Computed values

| Crystal | System | Functional | Remark | Result |
|---|---|---|---|---|
| one K atom on free-standing pristine monolayer 1H-MoSe2 | where it lands | r2SCAN+rVV10 | - | Bader charge of K 0.89 e; shortest K-Se distance 3.21 Å |
| K atom dissolved interstitially in amorphous SrTiO₃ | charge +1, mean over cells' lowest sites | r²SCAN | a learned potential made the glass | Bader charge of K 0.82 e; net spin moment 0 μB |
| an extra K atom in hydrogenated amorphous silicon carbonitride (SiCN:H) with 21% H | charge 0, mean over cells | r²SCAN | the glass is a bond-switching model; charge or spin leaves the guest in some cells; the guest binds to a flaw of the glass in some cells | Bader charge of K (at the start of migration) 0.84 e; net spin moment (at the start of migration) 1 μB; distance from K to its nearest atom (at the start of migration) 2.61 Å; strain energy of the glass (at the start of migration) 0.67 eV |
| an extra K atom in amorphous Al3O3N | charge +1, mean over cells | r²SCAN | a learned potential made the glass | Bader charge of K (at the transition state of migration) 0.72 e; net spin moment (at the transition state of migration) 0 μB; distance from K to its nearest atom (at the transition state of migration) 2.33 Å; strain energy of the glass (at the transition state of migration) 2.79 eV |
| interstitial K atom in porous organosilicate glass (SiCOH) with two methyls per three Si atoms | charge +1, mean over cells | r²SCAN | the glass is a bond-switching model | Bader charge of K (at the start of migration) 0.91 e; net spin moment (at the start of migration) 0 μB; distance from K to its nearest atom (at the start of migration) 2.76 Å; strain energy of the glass (at the start of migration) 0.33 eV |
| amorphous TaN with one Ta atom replaced by K | mean over sites | r²SCAN | a learned potential made the glass | Bader charge of K 0.65 e; Bader volume of K 13.0 Å³; magnetic moment of K 0.0 μB; distance from K to its nearest atom 2.37 Å |
| an extra K atom in amorphous ZrSiO4 | charge +1, mean over cells' lowest sites | r²SCAN | a learned potential made the glass | Bader charge of K 0.89 e; net spin moment 0 μB |
| excess K atom in BPSG with B:P:Si = 3:2:14 | charge +1, mean over cells | r²SCAN | the glass is a bond-switching model | Bader charge of K (at the start of migration) 0.91 e; net spin moment (at the start of migration) 0 μB; distance from K to its nearest atom (at the start of migration) 2.54 Å; strain energy of the glass (at the start of migration) 0.33 eV |
| an extra K atom in hydrogenated amorphous silicon nitride (SiN:H) with 20% H | charge +1, mean over cells | r²SCAN | the glass is a bond-switching model | Bader charge of K (at the transition state of migration) 0.80 e; net spin moment (at the transition state of migration) 0 μB; distance from K to its nearest atom (at the transition state of migration) 2.27 Å; strain energy of the glass (at the transition state of migration) 1.16 eV |
| one K interstitial in phosphorus-doped silica glass with one P per eight Si | charge +1, mean over cells | r²SCAN | the glass is a bond-switching model | Bader charge of K (at the transition state of migration) 0.89 e; net spin moment (at the transition state of migration) 0 μB; distance from K to its nearest atom (at the transition state of migration) 2.53 Å; strain energy of the glass (at the transition state of migration) 0.54 eV |
| K atom dissolved interstitially in amorphous LaAlO₃ | charge +1, mean over cells | r²SCAN | a learned potential made the glass | Bader charge of K (at the transition state of migration) 0.79 e; net spin moment (at the transition state of migration) 0 μB; distance from K to its nearest atom (at the transition state of migration) 2.42 Å; strain energy of the glass (at the transition state of migration) 3.04 eV |
| K on Ru's site in amorphous Ru50Ta50 | mean over sites | r²SCAN | a learned potential made the glass | Bader charge of K 0.46 e; Bader volume of K 12.9 Å³; magnetic moment of K 0.0 μB; distance from K to its nearest atom 2.65 Å |